At the optB86b-vdW level, monoclinic Ti<sub>3</sub>VSi<sub>3</sub>Ge (space group Pm) (on the lattice of ZrTi3Si3Ge) shows a DOS within ~0.2 eV of E<sub>F</sub> of 0.590 states/eV per atom.

According to rev-vdW-DF2, trigonal chromium sulfide (CrS<sub>2</sub>) (space group P-3m1) (+2.4% uniaxial strain along [1-100]) has a length of lattice vector a of 3.361 Å, a unit cell dimension c of 5.263 Å, a ρ of 3.803 g/cc, a mean NN distance of 2.340 Å, a shortest Cr nearest-neighbour distance of 2.340 Å and a longest Cr bond length in the first coordination shell of 2.355 Å.

At the PBE level, a two-dimensional (2D) nanosheet of GeBi<sub>2</sub>SeTe<sub>3</sub> (remark: doubtful) shows an electron affinity χ of 5.08 eV.

According to revPBE, a two-dimensional (2D) nanosheet of ordered Sn<sub>0.5</sub>Ge<sub>0.5</sub>Se<sub>2</sub> has an electron affinity χ of 5.41 eV.

At the PET-OMat-S (machine-learned potential) level, RuCo2Ni2Si10 (space group R3m) shows a lowest optical phonon frequency at Γ (imaginary shown as negative) of 57.26 cm-1.

According to GLLB-SC, CuInCl4 (space group P2/m) (at 4 GPa) has a calculated direct gap E<sub>g</sub>,dir of 2.735 eV.

At the MACE-MPA-0 (machine-learned potential) level, orthorhombic lithium carbide (LiC) (space group Immm) (+1.5% biaxial strain in the (001) plane) shows a lowest optical phonon frequency at Γ (imaginary shown as negative) of 263.1 cm-1.

At the PBE0@PBE level, trigonal HfSSe (space group P-3m1) shows a calculated direct gap E<sub>g</sub>,dir of 3.170 eV.

At the LDA level, rhombohedral Mg-Ag compound MgAg (space group R-3m) (-3% biaxial strain in the (0001) plane) shows a perpendicular strain ε<sub>⊥</sub> along the (0001) normal of 1.873 %.

At the PW91 level, Cs2Al2SO3 (space group R-3m) shows a calculated direct gap E<sub>g</sub>,dir of 3.565 eV.

At the HSE06 level, a two-dimensional (2D) nanosheet of SnGeAs<sub>4</sub>Se<sub>8</sub> (remark: doubtful: the step to a band edge, which was taken from another method's bands, may not hold here) shows a calculated direct gap E<sub>g</sub>,dir of 0.467 eV.

According to PBEsol, Mn2NiAuSb2 (space group R3m) (at 4 GPa) has a V/N of 18.2 Å³/atom.

Experimentally, unstrained PbSe (Fm-3m) has a Poisson's ratio of 0.28 and a longitudinal speed of sound of 3200 m/s, or 3.2 km/s (300 K, ultrasonic pulse-echo). Experimentally, unstrained PbSe (NaCl type, Fm-3m) has a transverse speed of sound of 1760 m/s. Experimentally, unstrained PbSe (rock-salt, Fm-3m) has a Debye temperature of 141 K. At the optB88-vdW level, cubic lead selenide (PbSe) (space group Fm-3m) (on the lattice of PbS) shows a Poisson's ratio (Voigt–Reuss–Hill average) of 0.308, a longitudinal wave speed c<sub>L</sub> in a polycrystal of 3.742 km/s, an aggregate shear-wave velocity V<sub>S</sub> of 1.969 km/s and a θ<sub>D</sub> from elastic constants of 217.5 K.

At the optB88-vdW level, hexagonal WTaAs<sub>2</sub>Cl<sub>2</sub> (space group P-6m2) (remark: doubtful: it includes the strain energy of another functional's geometry) shows a formation energy per atom of -0.11 eV per atom.

At the PBE+U level, tetragonal europium ruthenium phosphide (EuRu<sub>4</sub>P<sub>2</sub>) (space group P4<sub>2</sub>/mnm) shows a length of lattice vector a of 7.552 Å and a unit cell dimension c of 3.803 Å.

According to PBEsol, orthorhombic sodium chromium oxide (Na<sub>2</sub>CrO<sub>4</sub>) (space group Cmcm) (remark: doubtful) has an average electron effective mass of 3.91 mₑ.